Simulation summary

Within r2SCAN, cadmium sulphite (CdSO₃) (space group R3̄) is found to have a mean Bader basin volume (Cd) of 14.8 Å³, a mean Bader basin volume (S) of 13.6 Å³ and a mean Bader basin volume (O) of 14.3 Å³.
Within r2SCAN, Ho2Ti3Si4 (space group P41212) (remark: metallic, and in good metals electrons carry most of the heat) is found to have a bulk over shear modulus of 1.40, a longitudinal sound speed of 6.20 km/s, a transverse sound speed of 3.75 km/s, a mean sound speed of 4.15 km/s, a Debye temperature of 474 K and a minimum lattice thermal conductivity of 1.1 W/(m K).
LaMg3Bi3 (space group P63/m) was studied in r²SCAN+rVV10, where its nearest neighbours (Mg–Bi) equals 2.85 Å and its nearest neighbours (La–Bi) equals 3.44 Å.
Within r2SCAN, VNiPd₄ intermetallic (space group C2/m) is found to have a magnetisation of 0.14 T and a spin polarisation at Fermi level of 51 %.
Within r²SCAN+rVV10 shifted to the HSE06 gap, InSbS3 (space group C2/m) is found to have a calculated onset above band gap of 0.29 eV, an onset of direct absorption at 10 per μm of 2.58 eV, a direct absorption at 589 nm of 2.6 per μm and an efficiency of an ideal solar cell 0.5 μm thick by direct absorption of 19.2 %.
CaPd₂Sn intermetallic (space group P6₃/mmc) was studied in r2SCAN, where its bulk modulus equals 66 GPa.
Within r²SCAN+rVV10, zirconium telluride (Zr₅Te₈) (space group C2/m) is found to have a states at the Fermi level per eV per atom of its element (Zr 4d) of 0.93, a states at the Fermi level per eV per atom of its element (Te 5s) of 0.005 and a states at the Fermi level per eV per atom of its element (Te 5p) of 0.095.
cesium silver yttrium bromide (CsAg₂YBr₆) (space group R3) was studied in r²SCAN+rVV10, where its hole mass (in the ab plane) equals 1.9 m_e and its hole mass (along c) equals 0.79 m_e.
barium lutetium manganese oxide (Ba₄LuMn₃O₁₂) (space group R3̄m) was studied in r²SCAN+U, where its electrons per atom (filled shells, Ba 5p) equals 5.9, its band centre from the Fermi level (filled shells, Ba 5p) equals -10.53 eV, its electrons per atom (filled shells, Lu 5d) equals 1.4, its band centre from the Fermi level (filled shells, Lu 5d) equals -2.67 eV, its electrons per atom (filled shells, Lu 4f) equals 13.9 and its band centre from the Fermi level (filled shells, Lu 4f) equals -1.84 eV.
Within r²SCAN+rVV10, NiInTe2 (space group I-42d) is found to have a sizes of spin moments (with spin-orbit coupling, Ni) of 0.58 μB and a net spin moment (with spin-orbit coupling) of 0.79 μB per formula unit.
La2Pt2Te (space group I4/mmm) was studied in r²SCAN+rVV10, where its electrons per atom (filled shells, Te 5s) equals 1.7, its band centre from the Fermi level (filled shells, Te 5s) equals -11.81 eV, its electrons per atom (filled shells, Te 5p) equals 4.5 and its band centre from the Fermi level (filled shells, Te 5p) equals -3.42 eV.
Y₃Mg₃Ag₂Ga intermetallic (space group P6̄2m) was studied in r2SCAN, where its bulk modulus equals 62 GPa.
Within r2SCAN, cobalt selenide (Co₃Se₈) (space group R3̄) is found to have a nearest neighbours (Co–Se) of 2.40 Å and a nearest neighbours (Se–Se) of 2.40 Å.
Co5RhAl6 (space group Cmmm) was studied in r2SCAN, where its bulk modulus equals 177 GPa.
bismuth copper selenide (Bi₄Cu₄Se₉) (space group Pnma) was studied in r2SCAN, where its mean Bader charge (Bi) equals 1.10 e, its mean Bader charge (Cu) equals 0.41 e and its mean Bader charge (Se) equals -0.67 e.
Ba₅B₄O₁₀F₂ (space group C2/c) was studied in r2SCAN, where its mean Bader charge (Ba) equals 1.65 e, its mean Bader charge (B) equals 2.39 e, its mean Bader charge (O) equals -1.61 e and its mean Bader charge (F) equals -0.85 e.